First-principles data

HSE06 hybrid DFT predicts that the (001) surface of titanium diselenide (TiSe<sub>2</sub>) (Fd-3m) (10.0 Å thick layer) has an ionization energy of 5.97 eV.
PBEsol+D3 predicts that the (110) surface of Ga<sub>2</sub>GeS (I-42d) (15.8 Å thick layer) has an ionization energy of 4.85 eV.
AM05 predicts that the (101) surface of scheelite-type CaMoO4 (I41/a) (9.5 Å film) has an ionization energy of 5.84 eV.
r2SCAN meta-GGA predicts that the (010) facet of ordered Rb0.5K0.5Au (No. 38) (4.7 Å thin film) has an ionization energy of 1.86 eV.
r2SCAN+rVV10 predicts that the (110) surface of Ag<sub>2</sub>SrGeS<sub>4</sub> (Pmn2<sub>1</sub>) (10.6 Å thick layer) has an ionization energy of 5.13 eV.
HSE06 hybrid DFT predicts that the (11-20) surface of TaLa<sub>2</sub>LiO<sub>6</sub> (R-3) (5.7 Å thick layer) has an ionization energy of 6.71 eV.
HSE06 hybrid DFT predicts that the (11-20) surface of LaRbSe<sub>2</sub> (R-3m) (4.4 Å thick layer) has an ionization energy of 5.38 eV.
HSE06 hybrid DFT gives the (11-20) surface of K<sub>5</sub>RbP<sub>2</sub> (P3m1) (5.7 Å thick layer) an ionization energy of 2.04 eV.